First-principles data

When the cyclo[CCCHCHCH] ring on Ni-terminated Ni2Si(100), δ phase, axes ordered b < a < c is calculated with r²SCAN+rVV10//rev-vdW-DF2 (remark: the same calculation in rev-vdW-DF2 missed its lab check), the ΔE_form (ref. CH4(g) and H2(g)) is 6.50 eV.

We ran LAK + Boltzmann transport on Si-terminated B20 CoSi(111) with a flat, clean surface (cut with its top layer 0.24 Å above the next (Co) layer, primitive surface cell) (remark: the same calculation in r2SCAN missed its lab check on pure metals; leaves out conduction by topological surface states; a lower electronic state was found but not used) and found that its degree of diffuse electron scattering, 1 - p (0 when purely specular) is 0.457, its thickness-normalized surface resistivity contribution, Δρ·t per surface, thick film is 116.45 μΩ cm nm, its diffuse scattering fraction 1 - p before relaxation (0 for specular scattering) is 0.460 and its slope of film resistivity versus inverse thickness per surface, thick-film limit, if surface scattering were fully diffuse is 254.86 μΩ cm nm.

When Ti_3 cluster on graphene (best structure from the search, no reaction with the substrate) is calculated with r²SCAN+rVV10 (remark: this method missed its lab check), the energy per atom to break the cluster up completely into isolated adatoms on the surface is 1.12 eV, the dissociation energy for loss of one atom as an isolated adatom is 1.86 eV, the ΔE per atom relative to bulk metal is 2.28 eV and the binding energy per atom relative to free atoms (positive = bound) is 2.59 eV.

When tantalum on a hafnium site at an I2-type (0001) stacking fault in Hf (hafnium) (#194) is calculated with RPBE on r²SCAN geometries (remark: not checked against measurements), the segregation energy at the site closest to the fault plane (negative = bound) is -0.155 eV.